Compound & Symmetry & Case & Method & Median group velocity v$_{g}$ of the heat carriers in the most thermally resistive direction [km s⁻¹] & Median lifetime of the phonons responsible for heat conduction along the hardest heat-flow direction [ps] \\
\hline
LaCuHf$_{2}$N$_{4}$ & Cmcm & at 300 K & r2SCAN & 2.2 & 15 \\